Relaxed structures from a DFT study of an ordered monolayer of the thiol C11H24S (R-SH → RS* + H*, R = undecyl, H* on a surface anion) on bare rutile SnO2(110)

They can include metastable forms, forms that only their symmetry keeps from distorting, and reference structures, such as a clean host or a free molecule. Many lattices were held, and may come from another functional. Learned potentials proposed many of the starting structures, and made any amorphous part.

A slab (22 C, 48 H, 32 O, 2 S and 16 Sn atoms), relaxed in rev-vdW-DF2 with the first 24 atoms held:
120
Lattice="5.2423 3.6658 0 -3.8451 5.4987 0 0 0 48" pbc="T T F"
O 0.697 4.582 1
O 3.318 6.415 1
Sn -0.614 3.666 2.164
Sn 2.007 5.498 2.164
O 0.594 1.937 2.285
O 3.216 3.77 2.285
O -1.823 5.394 2.286
O 0.799 7.226 2.286
Sn 2.619 1.833 2.57
Sn 5.24 3.666 2.57
O 0.697 4.582 3.616
O 3.318 6.415 3.616
O 2.619 1.833 4.556
O 5.24 3.666 4.556
Sn 0.696 4.582 5.634
Sn 3.317 6.415 5.634
O 0.139 2.589 5.745
O 2.76 4.421 5.745
O -1.367 4.743 5.744
O 1.254 6.576 5.744
Sn 1.308 0.917 5.898
Sn 3.93 2.749 5.898
O 2.619 1.833 7.166
O 5.24 3.666 7.166
O 0.707 4.566 7.816
O 3.328 6.4 7.82
O 0.57 1.973 9.248
Sn -0.607 3.66 9.154
O 3.19 3.804 9.248
O -1.789 5.344 9.204
Sn 2.008 5.489 9.154
O 0.834 7.177 9.206
Sn -1.219 7.321 9.218
Sn 1.401 9.155 9.219
O 0.682 4.601 10.536
O 3.313 6.42 10.529
O -3.805 5.443 11.289
O -1.189 7.279 11.288
O 0.183 2.56 12.545
O 2.766 4.367 12.529
Sn 0.099 8.226 12.55
Sn -2.514 6.394 12.553
Sn 3.337 6.383 12.614
Sn 0.717 4.548 12.656
O -1.37 4.728 12.666
O 1.263 6.572 12.673
O -0.03 0.056 13.94
O -1.211 7.324 13.992
H -0.451 0.677 14.588
H -0.75 6.684 14.596
S 3.49 6.04 15.103
S 0.445 4.769 15.227
H 1.632 7.503 15.248
H 1.567 2.726 15.811
H -2.107 4.643 15.783
C 2.53 7.393 15.86
C 1.338 3.633 16.387
H 2.291 4.132 16.628
H 4.596 3.333 17.144
H 1.356 6.325 17.286
C 2.098 7.135 17.288
H -0.301 2.643 17.406
C 0.579 3.254 17.671
H 2.939 6.808 17.921
C 1.465 8.4 17.875
H -2.997 5.505 18.031
H -0.525 5.077 18.054
H 1.264 2.577 18.225
C 0.164 4.402 18.6
H 1.053 5.008 18.853
H -0.107 7.424 18.977
H 3.377 4.42 19.197
C 0.732 8.116 19.182
H -1.335 3.264 19.704
C 4.042 3.86 19.886
C -0.503 3.961 19.913
H 1.408 7.573 19.872
H -0.361 0.877 20.124
H -1.718 5.742 20.1
H 0.224 3.386 20.52
C -1.033 5.144 20.735
H 2.438 2.839 20.909
H -0.194 5.819 20.99
C 3.283 3.507 21.164
H 2.096 5.312 21.286
H 3.946 2.911 21.823
H -2.608 4.072 21.775
C 2.762 4.712 21.94
C -1.768 4.75 22.021
H 0.871 1.045 22.155
H 3.607 5.376 22.202
H -1.088 4.163 22.669
C -2.304 5.949 22.808
H 1.165 3.648 22.936
H -1.464 6.622 23.069
C 2.008 4.313 23.208
H 0.816 6.111 23.374
H 2.676 3.704 23.849
H 1.34 8.563 23.826
C 1.48 5.498 24.015
C -3.059 5.565 24.084
H -0.416 1.862 24.221
H 2.323 6.158 24.294
H -2.392 4.97 24.738
C 0.259 1.268 24.869
H -0.109 4.405 24.982
H 1.101 1.939 25.122
C 0.72 5.075 25.273
H -0.49 6.879 25.456
H 3.91 3.892 25.898
H 1.388 4.467 25.913
C 0.174 6.253 26.077
C -0.481 0.885 26.151
H -1.661 2.714 26.331
H 0.989 6.899 26.442
H 0.19 0.28 26.789
C -0.983 2.093 26.942
H -0.406 5.916 26.951
H -0.145 2.734 27.261
H 3.708 5.453 27.844

A slab (22 C, 48 H, 32 O, 2 S and 16 Sn atoms), relaxed in rev-vdW-DF2 with the first 24 atoms held:
120
Lattice="-6.4663 3.6658 0 -5.2423 -3.6658 0 0 0 48" pbc="T T F"
O -7.167 -0.917 1
O -4.546 0.916 1
Sn -5.856 0 2.164
Sn -3.235 1.833 2.164
O -4.648 -1.729 2.285
O -9.686 -0.105 2.286
O -2.027 0.104 2.285
O -7.065 1.728 2.286
Sn -2.623 -1.833 2.57
Sn -0.002 0 2.57
O -7.167 -0.917 3.616
O -4.546 0.916 3.616
O -2.624 -1.833 4.556
O -0.003 0 4.556
Sn -7.167 -0.917 5.634
Sn -4.546 0.916 5.634
O -5.103 -1.077 5.745
O -9.231 -0.756 5.744
O -2.482 0.756 5.745
O -6.61 1.077 5.744
Sn -3.934 -2.749 5.898
Sn -1.313 -0.916 5.898
O -2.623 -1.833 7.166
O -0.002 0 7.166
O -7.178 -0.902 7.774
O -4.548 0.918 7.775
Sn -5.842 0.016 9.085
Sn -3.255 1.822 9.086
Sn -2.627 -1.83 9.238
O -4.687 -1.68 9.184
O -9.662 -0.156 9.221
O -2.06 0.156 9.189
O -7.028 1.689 9.223
Sn -5.249 -3.659 9.268
O -7.161 -0.926 10.377
O -4.537 0.9 10.53
O -2.666 -1.79 11.279
O -5.259 -3.636 11.361
Sn -7.192 -0.888 12.354
O -9.195 -0.735 12.635
O -6.647 1.051 12.596
Sn -3.923 -2.712 12.684
O -5.203 -1.084 12.735
Sn -1.358 -0.917 12.662
O -2.448 0.837 12.678
Sn -4.547 0.909 12.697
O -2.669 -1.763 13.941
O -6.453 3.628 14.041
H -5.994 2.937 14.614
S -4.614 1.274 15.186
H -5.046 -1.081 15.514
H -2.198 -0.983 15.523
H -6.571 -0.141 15.492
C -5.534 -0.163 15.879
H -10.037 1.072 16.71
S -1.788 -0.983 16.827
H -8.459 0.264 16.779
C -9.053 1.089 17.208
C -5.545 -0.132 17.413
H -7.202 -1.532 17.54
H -5.616 -2.281 17.632
H -4.503 -0.046 17.775
H -6.082 0.77 17.76
C -6.193 -1.405 17.98
H -10.834 -0.462 18.644
C -9.193 0.945 18.715
H -9.243 -1.22 18.754
H -3.317 -1.873 19.107
C -9.843 -0.37 19.13
H -8.195 1.029 19.187
C -6.304 -1.46 19.51
H -2.691 0.78 19.545
H -1.097 0.046 19.654
H -6.895 -0.599 19.875
H -5.298 -1.344 19.96
C -1.696 0.902 20.015
C -9.994 -0.47 20.645
H -4.828 1.038 20.735
H -6.412 1.813 20.651
H -10.581 0.393 21.012
H -8.996 -0.374 21.118
C -5.408 1.901 21.112
H -3.507 -0.58 21.536
C -1.842 0.806 21.536
H -8.392 2.307 21.611
H -7.671 -2.001 21.912
H -6.087 -2.771 22.011
C -2.503 -0.497 21.998
C -5.535 1.813 22.631
H -5.646 -0.343 22.726
H -7.217 0.457 22.67
H -6.1 2.688 23.003
C -6.204 0.529 23.114
H -4.527 1.895 23.084
H -4.33 -1.975 23.52
C -2.638 -0.622 23.517
H -9.23 0.881 23.573
H -3.201 0.246 23.911
C -3.32 -1.915 23.971
H -1.634 -0.56 23.98
C -6.309 0.434 24.636
H -6.456 -1.722 24.722
H -8.013 -0.894 24.69
H -6.853 1.316 25.023
C -6.994 -0.842 25.122
H -5.294 0.494 25.074
H -5.161 -3.382 25.53
C -3.439 -2.043 25.491
H -10.064 -0.553 25.571
H -3.985 -1.169 25.889
C -10.602 0.337 25.933
H -8.896 1.671 25.94
C -7.083 -0.949 26.645
H -3.581 1.402 26.736
H -2.023 0.545 26.758
H -7.61 -0.061 27.041
H -10.671 0.264 27.03
C -7.789 -2.22 27.117
H -6.063 -0.911 27.071
H -2.593 1.391 28.215

A slab (22 C, 48 H, 32 O, 2 S and 16 Sn atoms), relaxed in rev-vdW-DF2 with the first 24 atoms held:
120
Lattice="5.2423 3.6658 0 -3.8451 5.4987 0 0 0 48" pbc="T T F"
O 0.697 4.582 1
O 3.318 6.415 1
Sn -0.614 3.666 2.164
Sn 2.007 5.498 2.164
O 0.594 1.937 2.285
O 3.216 3.77 2.285
O -1.823 5.394 2.286
O 0.799 7.226 2.286
Sn 2.619 1.833 2.57
Sn 5.24 3.666 2.57
O 0.697 4.582 3.616
O 3.318 6.415 3.616
O 2.619 1.833 4.556
O 5.24 3.666 4.556
Sn 0.696 4.582 5.634
Sn 3.317 6.415 5.634
O 0.139 2.589 5.745
O 2.76 4.421 5.745
O -1.367 4.743 5.744
O 1.254 6.576 5.744
Sn 1.308 0.917 5.898
Sn 3.93 2.749 5.898
O 2.619 1.833 7.166
O 5.24 3.666 7.166
O -1.905 2.724 7.772
O 0.711 4.562 7.775
Sn -0.623 3.647 9.083
Sn 2.031 5.503 9.081
O 0.566 1.976 9.248
O 3.191 3.813 9.247
O -1.793 5.333 9.171
O 0.848 7.18 9.165
Sn -1.212 7.315 9.239
Sn 1.403 9.155 9.282
O 0.67 4.627 10.381
O -1.935 2.769 10.511
O -1.151 7.232 11.282
O 1.442 9.092 11.383
Sn 0.707 4.581 12.361
O 0.194 2.619 12.525
O 2.724 4.387 12.546
Sn -1.886 2.716 12.649
Sn -2.481 6.418 12.678
O 1.266 6.507 12.747
Sn 0.061 8.191 12.7
O -1.296 4.716 12.759
O -0.011 0.025 14.032
O 2.583 1.861 13.979
H 4.704 4.382 14.561
S 3.457 5.992 15.135
H 0.551 2.981 15.501
H -0.563 4.397 15.565
H -1.436 6.858 15.805
C -0.427 3.343 15.864
H 0.908 7.597 16.053
H 3.708 3.468 16.533
C 0.293 8.007 16.871
S -1.096 6.846 17.133
C -0.555 3.208 17.383
H -0.524 2.137 17.656
H -1.556 3.572 17.667
H 0.792 4.896 17.675
H -3.255 5.204 17.804
C 1.149 8.216 18.112
C 0.504 3.966 18.199
H 1.416 3.35 18.28
H 1.605 7.257 18.419
H 3.665 4.206 18.962
C 4.293 3.363 19.309
H -0.902 5.001 19.458
C -0.044 4.313 19.585
H 3.599 2.639 19.781
H 0.717 0.956 19.854
H 1.522 5.754 20.013
H -0.458 3.399 20.057
C 0.058 0.209 20.342
C 0.966 4.952 20.539
H -3.122 4.878 20.653
H 1.725 4.204 20.837
H 3.957 5.3 21.26
H -0.434 6.309 21.467
C 4.656 4.502 21.576
C 0.297 5.538 21.783
H 1.046 2.182 22.037
H 4.036 3.744 22.095
H -0.298 4.749 22.285
H 1.89 6.919 22.283
C 0.43 1.421 22.558
C 1.272 6.149 22.788
H -2.71 6.127 22.877
H 1.98 5.373 23.136
H -0.921 2.847 23.466
H -0.14 7.549 23.64
C -0.221 2.052 23.789
C 0.569 6.775 23.992
H -0.844 1.293 24.301
H 1.402 3.4 24.275
H -3.084 4.486 24.514
H -0.051 6.004 24.493
C 0.78 2.637 24.785
C 1.524 7.392 25.014
H 1.482 1.844 25.109
H 2.22 6.616 25.386
H -0.59 4.051 25.682
H 3.972 3.33 25.819
C 0.116 3.264 26.011
C 0.8 8.036 26.196
H -0.5 2.5 26.525
H 1.739 4.61 26.484
H 0.143 7.283 26.669
H -2.828 5.71 26.798
C 1.111 3.863 27.007
C 1.748 8.618 27.243
H 1.803 3.072 27.351
H -2.856 4.167 27.68
H -0.257 5.312 27.896
H 5.042 3.6 28.067
C 0.433 4.512 28.212
H -0.157 3.774 28.78
H 1.167 4.957 28.902

A slab (22 C, 48 H, 48 O, 2 S and 24 Sn atoms), relaxed in rev-vdW-DF2 with the first 36 atoms held:
144
Lattice="-9.0874 1.8329 0 1.2239 -7.3316 0 0 0 48" pbc="T T F"
O -0.701 -4.583 1
O -7.167 -0.917 1
O -4.546 0.916 1
Sn -2.011 -5.499 2.164
Sn 0.61 -3.666 2.164
Sn -5.856 0 2.164
O -5.841 -5.604 2.286
O -3.22 -3.771 2.286
O -7.269 -3.562 2.285
O -0.599 -1.938 2.286
O -4.648 -1.729 2.285
O -2.027 0.104 2.285
Sn -5.245 -3.666 2.57
Sn -2.623 -1.833 2.57
Sn -0.002 0 2.57
O -0.701 -4.583 3.616
O -7.167 -0.917 3.616
O -4.546 0.916 3.616
O -5.245 -3.666 4.556
O -2.624 -1.833 4.556
O -0.003 0 4.556
Sn -0.701 -4.582 5.634
Sn -7.167 -0.917 5.634
Sn -4.546 0.916 5.634
O -1.258 -6.576 5.745
O -2.765 -4.422 5.744
O -7.725 -2.91 5.745
O -0.144 -2.589 5.744
O -5.103 -1.077 5.745
O -6.61 1.077 5.744
Sn -6.555 -4.582 5.898
Sn -3.934 -2.749 5.898
Sn -1.313 -0.916 5.898
O -5.245 -3.666 7.166
O -2.623 -1.833 7.166
O -0.002 0 7.166
O -7.178 -0.896 7.748
O -3.305 -6.372 7.787
O -0.753 -4.576 7.793
Sn 0.58 -3.671 9.054
O -7.309 -3.503 9.125
Sn -5.84 0.024 9.053
Sn 1.21 -7.313 9.243
O -5.814 -5.641 9.202
Sn -2.017 -5.487 9.201
O -0.572 -1.974 9.207
O -4.682 -1.677 9.178
O -2.069 0.162 9.154
O -3.2 -3.8 9.273
Sn -5.262 -3.656 9.253
Sn -2.627 -1.813 9.257
O -7.146 -0.954 10.343
O -0.651 -4.585 10.522
O -4.558 0.879 10.501
O 1.152 -7.209 11.274
O -5.353 -3.608 11.326
O -2.634 -1.73 11.325
Sn -7.183 -0.878 12.328
O -6.673 1.077 12.434
O -2.793 -4.39 12.464
O -0.108 -2.529 12.52
Sn -3.366 -6.386 12.632
Sn -3.949 -2.723 12.559
O -5.171 -1.084 12.64
O -1.316 -6.537 12.683
Sn -6.627 -4.571 12.693
Sn -0.712 -4.539 12.662
Sn -1.289 -0.833 12.684
O -7.698 -2.791 12.783
O 1.214 -7.303 13.978
O -5.196 -3.664 13.995
O -2.644 -1.842 13.975
H -2.154 -2.559 14.517
H -4.717 -4.322 14.587
S -5.254 1.024 15.049
S -1.108 -4.237 15.121
H -8.212 -0.973 15.285
H -7.149 -3.22 15.43
H -3.014 0.183 15.442
C 0.419 -3.59 15.915
H -4.728 -1.665 15.854
C -3.905 0.311 16.071
C -7.654 -2.823 16.324
H 0.195 -6.416 16.501
C -4.365 -1.012 16.666
H -2.433 -6.278 16.846
H 0.029 -3.073 16.808
H -2.407 -1.922 16.78
H -6.488 -5.26 16.85
H -6.875 -2.307 16.917
C 0.872 -5.822 17.139
H -4.194 -3.677 17.194
H -5.231 -0.828 17.33
C -3.271 -1.736 17.447
C -7.116 -4.9 17.69
H -0.445 -1.197 17.79
H 0.262 -5.432 17.979
H -1.905 -4.138 18.04
C -3.775 -3.061 18.015
H -7.117 0.002 18.238
H -2.897 -1.095 18.267
H -6.447 -4.315 18.35
C -8.884 1.229 18.462
H -3.789 -5.739 18.628
H -4.619 -2.858 18.704
C -2.711 -3.867 18.751
H 0.153 -3.347 19.077
C -7.796 0.329 19.051
H -1.432 -6.276 19.341
H -0.455 -0.249 19.278
C -3.266 -5.135 19.395
H -2.238 -3.237 19.528
H -6.529 -2.067 19.635
H -7.17 0.918 19.748
C -8.342 -0.9 19.781
H -4.512 -0.522 19.978
C -2.203 -5.987 20.083
H -4.042 -4.856 20.135
H 0.724 -5.462 20.372
C -7.257 -1.77 20.417
H 0.037 -2.406 20.566
H -2.142 -1.033 20.696
C -3.99 0.088 20.74
H -1.68 -5.377 20.843
H -5.968 -4.162 20.919
C -7.791 -3.028 21.103
H -6.687 -1.167 21.148
H -3.991 -2.631 21.275
C -2.926 -0.763 21.431
H -4.765 0.377 21.478
C -6.689 -3.895 21.714
H -8.977 1.532 21.662
H 0.575 -4.573 21.893
H -1.64 -3.205 22.021
C -3.483 -2.04 22.058
H -2.418 -0.159 22.207
C -7.205 -5.169 22.38
H -6.123 -3.296 22.45
C -2.418 -2.898 22.739
H -6.38 -5.771 22.794
H -4.267 -1.77 22.79
H -7.895 -4.934 23.207
H -2.851 -3.814 23.173
H -1.918 -2.344 23.55

A slab (22 C, 48 H, 48 O, 2 S and 24 Sn atoms), relaxed in rev-vdW-DF2 with the first 36 atoms held:
144
Lattice="7.8635 5.4987 0 -3.8451 5.4987 0 0 0 48" pbc="T T F"
O 0.697 4.582 1
O 3.318 6.415 1
O 5.939 8.248 1
Sn -0.614 3.666 2.164
Sn 2.007 5.498 2.164
Sn 4.628 7.331 2.164
O 0.594 1.937 2.285
O 3.216 3.77 2.285
O -1.823 5.394 2.286
O 5.837 5.603 2.285
O 0.799 7.226 2.286
O 3.42 9.059 2.286
Sn 2.619 1.833 2.57
Sn 5.24 3.666 2.57
Sn 7.861 5.499 2.57
O 0.697 4.582 3.616
O 3.318 6.415 3.616
O 5.939 8.248 3.616
O 2.619 1.833 4.556
O 5.24 3.666 4.556
O 7.861 5.499 4.556
Sn 0.696 4.582 5.634
Sn 3.317 6.415 5.634
Sn 5.939 8.248 5.634
O 0.139 2.589 5.745
O 2.76 4.421 5.745
O -1.367 4.743 5.744
O 5.381 6.254 5.745
O 1.254 6.576 5.744
O 3.875 8.409 5.744
Sn 1.308 0.917 5.898
Sn 3.929 2.749 5.898
Sn 6.551 4.582 5.898
O 2.619 1.833 7.166
O 5.24 3.666 7.166
O 7.861 5.499 7.166
O 5.921 8.274 7.746
O 0.715 4.634 7.79
O 3.262 6.414 7.789
Sn 4.594 7.33 9.05
O 0.562 2.004 9.114
Sn -0.597 3.695 9.053
O 5.787 5.659 9.123
Sn -0.019 0.026 9.233
O 3.177 3.82 9.212
O -1.799 5.357 9.209
Sn 1.997 5.508 9.202
O 3.443 9.027 9.209
Sn 2.602 1.842 9.262
Sn 5.233 3.688 9.261
O 0.818 7.201 9.282
O -1.889 2.704 10.332
O 0.678 4.554 10.517
O 3.357 6.408 10.506
O -0.08 0.135 11.258
O 2.508 1.882 11.338
O 5.214 3.794 11.337
Sn 5.914 8.277 12.313
O 3.895 8.47 12.371
O -1.435 4.73 12.486
O 1.221 6.627 12.495
Sn 3.892 2.79 12.569
Sn 3.302 6.472 12.639
Sn 1.226 0.914 12.696
O 0.056 2.624 12.703
O 2.734 4.461 12.656
Sn 0.652 4.623 12.666
Sn 6.593 4.658 12.665
O 5.386 6.35 12.725
O 5.193 3.731 13.966
O -1.214 7.335 14.001
O 4.029 10.965 13.982
H -0.758 6.612 14.55
H 1.772 8.679 14.677
H -0.786 2.784 14.978
S 3.151 7.044 15.063
S 0.43 4.921 15.153
H 5.27 5.941 15.421
C -0.433 3.417 15.806
H 3.475 4.17 15.783
C 4.379 6.109 16.045
H 1.475 2.473 16.099
H -0.251 0.663 16.293
H -1.315 3.763 16.37
C 3.833 4.807 16.61
C 0.55 2.634 16.68
H 1.973 9.452 16.83
H 4.673 6.8 16.854
H 0.33 7.562 17.029
C 0.029 1.279 17.169
H 2.946 5.015 17.234
C 4.891 4.068 17.428
H -1.839 5.928 17.381
H 0.838 3.261 17.546
H 4.409 9.516 17.635
H -0.886 1.416 17.778
C 0.579 8.194 17.905
C -2.757 6.038 17.993
H 2.557 7.368 18.173
H 5.18 4.686 18.301
H 0.929 5.468 18.395
H 3.484 2.804 18.482
C -3.2 4.664 18.499
H -1.208 3.854 18.791
C 1.623 7.481 18.759
H 1.382 1.166 18.859
H 5.018 7.444 19.072
H 3.726 10.27 19.08
C 1.17 6.114 19.263
C -2.146 3.974 19.369
H 3.154 5.306 19.578
H 1.887 8.121 19.624
H 1.503 3.409 19.818
H 0.223 6.225 19.827
C 5.277 8.114 19.915
C 2.211 5.426 20.145
H -0.593 1.822 20.208
H -1.885 4.637 20.218
H 5.611 5.421 20.488
H 4.343 8.237 20.496
C 1.761 4.065 20.673
C 6.335 7.439 20.789
H 3.75 3.263 20.962
H 2.46 6.086 21
H -1.74 6.863 21.18
H 0.825 4.186 21.251
C 5.904 6.076 21.333
C 2.811 3.372 21.54
H 4.05 10.76 21.534
H -1.274 2.608 21.635
H 4.991 6.195 21.948
H 2.415 8.837 21.862
C 2.368 2 22.047
C 6.987 5.376 22.156
H 0.52 6.662 22.329
H 3.062 4.02 22.402
H 1.436 2.111 22.63
C 2.707 9.51 22.687
C -0.417 6.795 22.895
H 7.281 6.027 23
H -0.756 5.8 23.224
H 3.514 9.016 23.252
H 5.68 4.103 23.356
H -0.177 7.383 23.796

A slab (22 C, 48 H, 48 O, 2 S and 24 Sn atoms), relaxed in rev-vdW-DF2 with the first 36 atoms held:
144
Lattice="-9.0874 1.8329 0 1.2239 -7.3316 0 0 0 48" pbc="T T F"
O -0.701 -4.583 1
O -7.167 -0.917 1
O -4.546 0.916 1
Sn -2.011 -5.499 2.164
Sn 0.61 -3.666 2.164
Sn -5.856 0 2.164
O -5.841 -5.604 2.286
O -3.22 -3.771 2.286
O -7.269 -3.562 2.285
O -0.599 -1.938 2.286
O -4.648 -1.729 2.285
O -2.027 0.104 2.285
Sn -5.245 -3.666 2.57
Sn -2.623 -1.833 2.57
Sn -0.002 0 2.57
O -0.701 -4.583 3.616
O -7.167 -0.917 3.616
O -4.546 0.916 3.616
O -5.245 -3.666 4.556
O -2.624 -1.833 4.556
O -0.003 0 4.556
Sn -0.701 -4.582 5.634
Sn -7.167 -0.917 5.634
Sn -4.546 0.916 5.634
O -1.258 -6.576 5.745
O -2.765 -4.422 5.744
O -7.725 -2.91 5.745
O -0.144 -2.589 5.744
O -5.103 -1.077 5.745
O -6.61 1.077 5.744
Sn -6.555 -4.582 5.898
Sn -3.934 -2.749 5.898
Sn -1.313 -0.916 5.898
O -5.245 -3.666 7.166
O -2.623 -1.833 7.166
O -0.002 0 7.166
O -3.334 -6.397 7.748
O -0.68 -4.542 7.79
O -7.212 -0.92 7.788
Sn -1.994 -5.474 9.05
O -4.684 -1.67 9.134
Sn -5.885 -0.008 9.058
O -5.818 -5.644 9.202
O -3.188 -3.806 9.194
Sn -5.253 -3.651 9.235
Sn 0.606 -3.659 9.198
O -7.312 -3.511 9.166
O -2.06 0.157 9.182
Sn 1.217 -7.317 9.263
O -0.576 -1.97 9.265
Sn -2.637 -1.823 9.254
O -4.517 0.893 10.338
O -0.718 -4.618 10.514
O -7.134 -0.918 10.508
O 1.173 -7.222 11.34
O -5.291 -3.578 11.257
O -2.689 -1.805 11.327
Sn -3.353 -6.382 12.323
O -6.596 1.139 12.425
O -2.818 -4.446 12.507
O -0.158 -2.549 12.524
Sn -0.732 -4.556 12.645
O -5.063 -0.988 12.606
Sn -1.339 -0.901 12.595
O -1.338 -6.58 12.731
Sn -6.533 -4.506 12.66
O -7.758 -2.861 12.658
Sn -4.004 -2.751 12.672
Sn -7.163 -0.875 12.654
O -5.263 -3.64 13.953
O -2.624 -1.843 14.009
O -0.018 -0.011 13.998
H -2.19 -2.565 14.571
H -8.63 1.155 14.583
H -1.621 -6.513 15.138
S -0.918 -4.172 15.114
S -6.927 -0.19 15.054
H -7.039 -2.57 15.4
C -1.38 -5.773 15.915
H -4.655 -1.827 15.934
C -6.812 -1.721 16.059
H 0.711 -6.192 16.159
H -2.29 -5.597 16.51
H -1.728 -1.043 16.503
H -5.522 -4.057 16.577
C -5.444 -1.911 16.702
C -0.205 -6.242 16.771
H -7.611 -1.667 16.815
C -1.56 -0.328 17.332
H -3.217 -3.466 17.401
C -5.377 -3.29 17.363
H -5.257 -1.113 17.446
H -8.51 1.202 17.422
H -0.058 -5.529 17.603
H -4.175 -5.725 17.948
H -0.463 -2.866 17.911
H -2.446 -0.407 17.991
C -4.07 -3.569 18.102
H -6.222 -3.401 18.072
C -0.295 -0.717 18.1
C -4.057 -4.958 18.741
C -0.313 -2.116 18.713
H -7.244 -0.477 18.809
H 1.103 -7.306 18.905
H -1.904 -5.154 18.916
H -3.914 -2.802 18.887
H -8.202 -2.748 19.329
H -4.947 -5.065 19.392
H -1.183 -2.218 19.39
H -4.167 -0.076 19.419
C -8.115 -0.591 19.484
C -2.801 -5.254 19.558
C -8.088 -1.981 20.119
H -5.932 -2.135 20.249
C -4.041 0.694 20.206
H -2.689 -4.483 20.346
H -7.979 0.173 20.274
H -0.669 -6.858 20.369
H -6.91 -4.417 20.732
H 0.122 -3.932 20.783
C -6.811 -2.264 20.911
H -2.962 -1.767 20.87
H -4.931 0.605 20.857
C -2.785 0.383 21.019
C -6.78 -3.661 21.531
H -4.63 -3.853 21.615
H -6.7 -1.505 21.711
C -2.807 -1.004 21.659
H -1.437 -6.182 21.81
H -0.664 -1.259 21.761
H -7.649 -3.783 22.206
H -6.837 1.196 22.154
C -5.492 -3.962 22.298
H -1.714 -3.51 22.305
H -3.684 -1.086 22.331
C -1.535 -1.339 22.438
C -5.482 -5.357 22.924
H -5.351 -3.199 23.087
C -1.57 -2.73 23.071
H -1.378 -0.576 23.223
H -4.535 -5.561 23.448
H -0.635 -2.957 23.608
H -6.302 -5.472 23.651
H -2.402 -2.818 23.79

A slab (11 C, 24 H, 32 O, 1 S and 16 Sn atoms), relaxed in rev-vdW-DF2 with the first 24 atoms held:
84
Lattice="-6.4663 3.6658 0 -5.2423 -3.6658 0 0 0 48" pbc="T T F"
O -7.167 -0.917 1
O -4.546 0.916 1
Sn -5.856 0 2.164
Sn -3.235 1.833 2.164
O -4.648 -1.729 2.285
O -9.686 -0.105 2.286
O -2.027 0.104 2.285
O -7.065 1.728 2.286
Sn -2.623 -1.833 2.57
Sn -0.002 0 2.57
O -7.167 -0.917 3.616
O -4.546 0.916 3.616
O -2.624 -1.833 4.556
O -0.003 0 4.556
Sn -7.167 -0.917 5.634
Sn -4.546 0.916 5.634
O -5.103 -1.077 5.745
O -9.231 -0.756 5.744
O -2.482 0.756 5.745
O -6.61 1.077 5.744
Sn -3.934 -2.749 5.898
Sn -1.313 -0.916 5.898
O -2.623 -1.833 7.166
O -0.002 0 7.166
O -7.146 -0.947 7.763
O -4.534 0.901 7.763
Sn -5.829 -0.001 9.076
Sn -3.243 1.806 9.08
O -4.666 -1.691 9.227
O -9.64 -0.165 9.152
O -2.056 0.133 9.224
O -7.026 1.665 9.152
Sn -6.455 3.647 9.246
Sn -9.075 1.811 9.283
O -7.18 -0.894 10.362
O -4.559 0.931 10.503
O -6.396 3.562 11.279
O -9.042 1.755 11.363
Sn -7.132 -0.968 12.341
O -2.432 0.749 12.49
O -5.123 -1.124 12.553
O -9.121 -0.783 12.726
Sn -10.405 0.845 12.694
Sn -4.523 0.889 12.668
O -6.622 0.964 12.718
Sn -7.716 2.725 12.693
O -2.643 -1.81 14.024
O -6.44 3.617 13.963
H -3.15 -1.103 14.559
H -7.672 -1.69 14.838
S -4.344 0.496 15.136
H -7.454 0.697 15.66
C -3.067 1.692 15.696
H -9.712 -0.327 15.761
C -8.895 -0.746 16.376
H -2.404 1.133 16.374
C -7.826 0.318 16.63
H -7.15 3.07 16.586
H -2.815 -1.792 17.028
H -6.952 -0.136 17.133
H -9.356 -1.059 17.332
C -8.339 1.488 17.467
H -5.502 -1.983 17.602
C -7.328 2.628 17.587
H -6.351 2.217 17.905
H -2.321 0.387 18.325
H -8.605 1.122 18.479
C -5.6 -2.415 18.619
C -1.296 0.046 18.573
H -5.014 0.303 18.643
H -4.584 -2.75 18.9
H -7.084 -1 19.308
C -6.067 -1.333 19.592
H -1.376 -0.393 19.588
H -9.822 -1.034 19.681
C -5.141 -0.12 19.661
H -4.132 -0.444 19.981
H -6.658 1.289 20.274
H -6.166 -1.773 20.604
C -5.651 0.97 20.603
C -4.724 2.183 20.678
H -3.729 1.899 21.058
H -10.369 -0.7 21.34
H -5.784 0.542 21.614
